DFT results

## amorphous In-Ga-Zn oxide (In:Ga:Zn = 1:1:2), In atom (neighbours O at 2.09, 2.11, 2.17, 2.20 and 2.23 Å; nearest metal In at 3.06 Å; 4.45 Å from the defect) at an O vacancy (charge +1; the missing O was bonded to 2 In and 2 Zn; nearest metals Zn at 2.0 Å, In at 2.1 Å, In at 2.3 Å, Zn at 2.5 Å and In at 3.2 Å)
r²SCAN results
remark: a learned potential made the glass; this form is never the stable one in HSE06
s-orbital spin population in the atom's PAW sphere: 0.005 electrons
p-orbital spin population in the atom's PAW sphere: 0.002 electrons
d-orbital spin population in the atom's PAW sphere: 0.000 electrons

## amorphous In-Ga-Zn-O (In:Ga:Zn = 1:3:6), O atom (neighbours Zn at 1.96 Å (which has 3 O), Zn at 1.96 Å (4 O), Zn at 1.98 Å (4 O), Zn at 2.14 Å (5 O); 3.2 Å from the defect) at an O vacancy holding one H (charge 0; as H on metal; the missing O was bonded to 1 In, 1 Ga and 2 Zn; nearest metals Zn at 1.7 Å, Zn at 1.9 Å, Ga at 2.2 Å, In at 2.3 Å and Zn at 2.8 Å)
HSE06 on r²SCAN geometries results
remark: a learned potential made the glass; it may ionize in a larger cell; this form is never the stable one in HSE06
s-orbital spin population in the atom's PAW sphere: 0.008 electrons
p-orbital spin population in the atom's PAW sphere: 0.046 electrons

## underdense amorphous InGaZnO4 of density 5.53 g/cm³, O atom (neighbours Ga at 1.88 Å (which has 3 O), Ga at 1.89 Å (4 O), In at 2.20 Å (5 O); 2.45 Å from the defect) at an O vacancy (charge +1; the missing O was bonded to 2 In and 2 Ga; nearest metals Ga at 1.9 Å, In at 2.1 Å, Ga at 2.5 Å, In at 2.6 Å and Ga at 3.4 Å)
HSE06 on r²SCAN geometries results
remark: a learned potential made the glass; this form is never the stable one in HSE06
s-orbital spin population in the atom's PAW sphere: 0.005 electrons
p-orbital spin population in the atom's PAW sphere: 0.044 electrons

## amorphous Ga-Zn oxide (Ga:Zn = 1:2), Zn atom (neighbours O at 1.82, 1.93 and 2.05 Å; nearest metal Zn at 2.51 Å; 2.3 Å from the defect) at an O vacancy (charge +1; the missing O was bonded to 1 Ga and 3 Zn; nearest metals Zn at 2.0 Å, Zn at 2.1 Å, Zn at 2.3 Å, Zn at 3.0 Å and Ga at 3.0 Å)
LAK on r²SCAN geometries results
remark: a learned potential made the glass; this form is never the stable one in HSE06
s-orbital spin population in the atom's PAW sphere: 0.019 electrons
p-orbital spin population in the atom's PAW sphere: 0.039 electrons
d-orbital spin population in the atom's PAW sphere: 0.016 electrons